Calculations on Pb$_3$HgS$_4$ [#123] with DFT-LDA yield a heat of formation of -0.59 eV atom⁻¹.

With r2SCAN+SOC, we obtain for ScHfIrCo [#216] a DOS near E$_F$ (about ±0.2 eV) of 0.298 states/eV per atom, a largest local spin magnetic moment μ$_{spin}$ of 1.445 μ_B and a maximum absolute m$_{orb}$ over all atomic sites of 0.043 μ_B.